DFT results

the reaction MoOCl3* → MoOCl2* + Cl* on Mo/Si-terminated tetragonal MoSi2(110) by RPBE//rev-vdW-DF2 (remark: this method puts whole depositions too far uphill) -> reaction energy with each species adsorbed separately 0.16 eV